First-principles data

Q: What does HSE06 on r2SCAN geometries give for an O atom (bonded to 2 Ga and 1 Zn; 3.73 Å from the defect) at interstitial H (charge -1; as H on metal; nearest metals In at 1.8 Å, Ga at 1.9 Å, Ga at 2.5 Å, Ga at 2.8 Å and In at 3.8 Å) in amorphous InGaZnO4 generated with a cooling rate of 3 K/ps (remark: such values missed their lab check; a learned potential made the glass; usually not the lowest form at this charge; includes a lasting rearrangement of the glass)?
A: The quadrupole coupling C_Q of ¹⁷O is 3.24 MHz.